Calculated properties

formula & symmetry & system & measured & method & remark & result \\
\hline
triclinic BaSrB$_2$Se$_5$ & P1 & - & - & DFT-PBEsol & - & hole eff. mass (directional harmonic avg.) 0.757 mₑ; modulus of rigidity (Hill average) 6.82 GPa; VRH Young's modulus 17.97 GPa; isotropic Poisson ratio (VRH) 0.317; polycrystalline longitudinal sound velocity 2.507 km/s \\
tetragonal BaFe$_2$Sb$_2$ & I4/mmm & - & - & PBEsol+SOC & not the ground state & N(E) within ~0.2 eV of E$_F$ 1.231 states/eV per atom; maximum site-projected spin moment 2.138 μB; max. abs. orbital moment on a single atom 0.095 μB \\
rhombohedral Mg$_2$Zn$_3$S$_3$Te$_2$ & R3m & +2% axial strain along [1$\bar{1}$00] at fixed cross-section & - & DFT-PBEsol & - & theoretical bandgap 0.55 eV \\
rhombohedral GdScO$_2$ & R$\bar{3}$m & at p = 12 GPa & - & PBEsol+SOC & - & maximum site-projected spin moment 6.707 μB; max. abs. orbital moment on a single atom 0.029 μB \\
TaNb7 & P4/mmm & - & - & MACE-MPA-0 (machine-learned potential) & without LO-TO splitting & top zone-centre optical mode 209 1/cm \\
tetragonal PtNiCu$_2$ & P4/mmm & - & - & hybrid DFT (HSE06) & - & N(E) within ~0.4 eV of E$_F$ 0.486 states/eV per atom \\
monoclinic K$_3$YLu$_2$Te$_6$ & C2/m & - & - & hybrid DFT (HSE06) & - & polycrystalline longitudinal sound velocity 3.246 km/s; polycrystalline shear wave velocity 1.901 km/s; Debye temperature (elastic) 191.7 K \\
YMoN3 & P21/m & - & - & hybrid DFT (HSE06) & - & theoretical bandgap 2.27 eV \\
CrB-type VB & Cmcm & +1.2% biaxial strain in the (100) plane & unstrained VB (Cmcm): band gap = 0 eV (metallic, no gap) & hybrid DFT (HSE06) & - & theoretical bandgap 0.00 eV \\
WVS3Se & P3m1 & +1% biaxial strain in the (0001) plane & - & r2SCAN+D3(BJ) & without LO-TO splitting & top zone-centre optical mode 433 1/cm \\
KYSeS & C2/m & - & - & vdW-DF2 & - & KYS$_2$–KYSe$_2$ mixing energy (P$\bar{3}$m1 endmembers as reference) 6.999 meV atom⁻¹ \\
tetragonal Nb$_3$Al$_2$ & P4/mbm & - & - & optB88-vdW & - & N(E) within ~0.2 eV of E$_F$ 0.413 states/eV per atom \\